First-principles data

We ran rev-vdW-DF2//r2SCAN+rVV10 on the etch step HBr(g) → Br (held as an anion, near the surface but with no covalent bond to it) + H (on 1 O) (HBr splitting its H-Br bond, starting over In and O) on bixbyite-phase In$_{2}$O$_{3}$(111) after hydroxylation, with 3.4 μ-OH per nm² (simulation box with 1.78 nm² in-plane area) (remark: not checked against measurements) and found that its energy of reaction (infinitely separated reactants to product) is -1.70 eV and its energy of the same dissociation relative to the separated reactants, product in its lowest-energy structure found even if bonded otherwise than in the equation is -1.86 eV.

When *Mo(NH)(PF$_{3}$)$_{3}$ → *Mo(NH)(PF$_{3}$)$_{2}$ + *PF$_{3}$ on β-Mo$_{2}$N(001) (Mo/N-terminated) is calculated with r2SCAN+rVV10//rev-vdW-DF2 (remark: this method puts whole depositions too far uphill), the reaction energy with each species adsorbed separately is -0.09 eV.

We ran RPBE//rev-vdW-DF2 on AlH$_{2}$I(ads) → AlH$_{2}$(ads) + I(ads) on Al/Cu-terminated θ-CuAl$_{2}$(101) (remark: this method puts whole depositions too far uphill) and found that its reaction energy with each species adsorbed separately is 0.01 eV.

When AlFI(ads) → AlF(ads) + I(ads) on Al-terminated NiAl(100) is calculated with rev-vdW-DF2 (remark: this method puts whole depositions too far uphill), the reaction energy with each species adsorbed separately is -0.63 eV.

We ran r2SCAN+rVV10//rev-vdW-DF2 on the reaction HfHCpCl* → HfHCl* + (Cp)* on Hf/N-terminated HfN(100) (remark: this method puts whole depositions too far uphill) and found that its reaction energy with each species adsorbed separately is 0.86 eV.

We ran r2SCAN+rVV10//rev-vdW-DF2 on the reaction HI* → H* + I* on Ru(0001) precovered with 1.3 dmbd per nm² (1.59 nm² cell, dmbd: 2,3-dimethylbutadiene) (remark: not checked against measurements) and found that its reaction energy with each species adsorbed separately is -2.53 eV.

When the reaction Ru(EtCp)* + H* → Ru* + EtCpH* on Al/Ru-terminated RuAl(110) (EtCpH: 1-ethylcyclopentadiene) is calculated with optB88-vdW//rev-vdW-DF2 (remark: this method puts whole depositions too far uphill), the reaction energy with each species adsorbed separately is 1.35 eV.

We ran rev-vdW-DF2 on r2SCAN+rVV10 geometries on the reaction Si-F + H2S → Si-SH + HF of one molecule with one Si-F bond in fluorinated silicate glass (SiOF) containing 7 at.% F (Si$_{36}$F$_{8}$O$_{68}$ cell) (at one 1.58 Å bond picked for a low transition state and for a low product, with the attacked Si bonded to 1 F and 3 O, and the leaving F to 1 Si) (remark: the same calculation in r2SCAN+rVV10 missed its lab check on reaction energies; the glass is a bond-switching model) and found that its reaction energy E$_{rxn}$ (w.r.t. the isolated molecule and bare glass, by-product outgassed, negative if downhill) is 0.66 eV.

When the reaction Ge-Se + H2O → Ge-OH + H-Se of one molecule with one Ge-Se bond in GeSe with an amorphous structure (single 2.43 Å Ge-Se bond singled out for a low TS, attacked Ge center bearing 2 Se and 2 Ge, outgoing Se attached to 2 Ge with its other bond 94° from the one that breaks) is calculated with rev-vdW-DF2 on r2SCAN+rVV10 geometries (remark: the same calculation in r2SCAN+rVV10 missed its lab check on reaction energies; a learned potential made the glass), the energy of the product minus that of the free molecule plus the empty glass is 0.29 eV.

We ran RPBE//rev-vdW-DF2 on the reaction HI* → H* + I* on Mo(110) precovered with 1.1 PhMe per nm² (slab area 1.75 × 10⁻¹⁴ cm² per cell) (remark: not checked against measurements) and found that its reaction energy with each species adsorbed separately is -2.46 eV.

We ran rev-vdW-DF2//r2SCAN+rVV10 on the reaction SiMe3(NMe2) → SiMe3* + NMe2* (dissociative adsorption) on clean (111) surface of Ir (slab model with a 1.02 nm² lateral cell) (remark: not checked against measurements) and found that its E(product, best site found) − E(separated reactants) is -1.43 eV.

When the reaction CH3N(CH)CHCH* → CH3NCH* + C2H2* on Co/Si-terminated CoSi2(110) is calculated with rev-vdW-DF2 (remark: not checked against measurements), the reaction energy with each species adsorbed separately is -0.35 eV.

When the reaction SiH4* → SiH3* + H* on Si-terminated HfSi(210) (axes b < c < a) is calculated with rev-vdW-DF2 (remark: not checked against measurements), the reaction energy with each species adsorbed separately is -0.03 eV.

We ran rev-vdW-DF2 on the reaction Co(tmeda)(C2H5)Cl* → Co(tmeda)(C2H4)Cl* + H* on Co(0001) (tmeda: tetramethylethylenediamine) (remark: this method puts whole depositions too far uphill; a bond is so stretched that an adsorbate may be little more than its pieces) and found that its reaction energy with each species adsorbed separately is -0.62 eV.

We ran r2SCAN+rVV10 on the reaction WF6 → WF5* + F* (dissociative adsorption) on clean (111) surface of Au (slab model with a 1.16 nm² lateral cell) (remark: not checked against measurements; a structure isn't fully relaxed) and found that its E$_{rxn}$ (product vs. separated reactants) is 1.53 eV.

When the reaction MoF5* + Si* → MoF4* + SiF* on Mo/Si-terminated tetragonal MoSi2(110) is calculated with RPBE//rev-vdW-DF2 (remark: this method puts whole depositions too far uphill), the reaction energy with each species adsorbed separately is -0.86 eV.

We ran RPBE//r2SCAN+rVV10 on the reaction SiHCl3(g) → SiHCl2* + Cl* (dissociative adsorption; SiHCl2 goes to the Ge atom and Cl to the B atom) at the two atoms of one dimer (bare Ge and bare B) on otherwise H-saturated Ge(001)(2×1) (slab model with a 2.56 nm² lateral cell) (remark: not checked against measurements; its electronic state is in doubt) and found that its E$_{rxn}$ (product vs. separated reactants) is -0.62 eV.

We ran r2SCAN+rVV10//rev-vdW-DF2 on the reaction Al(N(CH$_{3}$)$_{2}$)(Cp)* → Al(N(CH$_{3}$)$_{2}$)* + (Cp)* on Al-terminated Ni$_{2}$Al$_{3}$(10-11) (remark: this method puts whole depositions too far uphill) and found that its reaction energy with each species adsorbed separately is -0.27 eV.

When the reaction NO* → N* + O* on Rh(100) is calculated with r2SCAN+rVV10//rev-vdW-DF2 (remark: not checked against measurements), the reaction energy with each species adsorbed separately is -1.17 eV.

When the etch step *TiCl2 + *Cl → TiCl3(g) (the Ti is an adatom, and takes Cl from the terrace) on Ti(0001) with 3.4 Cl/nm² on the terrace (periodic surface cell, 1.19 nm² in area) is calculated with RPBE//r2SCAN+rVV10 (remark: not checked against measurements; its electronic state is in doubt; r2SCAN+rVV10's magnetism here may be an artefact), the E$_{rxn}$ to the adsorbed product state is 0.52 eV and the reaction energy to the adsorbed product in its lowest form found is 0.21 eV.

We ran RPBE//r2SCAN+rVV10 on the etch step (*N)2(*NH)Si(SH) + HF(g) + H2O(g) → (*N)2SiF(SH) + *NH2 + H2O(g) (HF breaking the Si-N back bond (to *NH), with H2O as the proton's relay) on β-Si$_{3}$N$_{4}$(0001) (NH$_{2}$: 6.0 nm⁻², NH: 6.0 nm⁻²) (simulation box with 1.50 nm² in-plane area) (remark: not checked against measurements; the path runs on past a lower adduct) and found that its energy of the separated products relative to the separated reactants is 1.78 eV, its energy of the adsorbed products relative to the separated reactants is 1.63 eV and its desorption energy E$_{des}$ of the volatile product is 0.15 eV.

We ran optB88-vdW//rev-vdW-DF2 on the formation of CH* and O* from HCO* on the Al/Co-terminated CoAl(110) slab with Al(CH$_{3}$) preadsorbed at a surface density of 3.3 nm⁻² (slab area 0.91 × 10⁻¹⁴ cm² per cell) (remark: not checked against measurements; the program warned about an electronic state) and found that its reaction energy with each species adsorbed separately is -0.83 eV.

We ran rev-vdW-DF2//r2SCAN+rVV10 on the etch step (*Ge)2(*GeH)GeBr + HBr(g) → (*Ge)(*GeH)GeBr2 + *GeH (HBr breaking the Ge-Ge back bond) on Ge(100)-(2×1), with one H on each dimer atom (1.28 nm² cell) (remark: not checked against measurements) and found that its energy of reaction (infinitely separated reactants to product) is 0.04 eV.

When Al(CH$_{3}$CH(CH$_{2}$)CH$_{3}$)(CH$_{3}$O)* -> Al(CH$_{3}$O)* + CH$_{3}$CH(CH$_{2}$)CH$_{3}$* on D023-ZrAl$_{3}$(110), Al terminated is calculated with rev-vdW-DF2 (remark: this method puts whole depositions too far uphill), the reaction energy with each species adsorbed separately is 0.73 eV.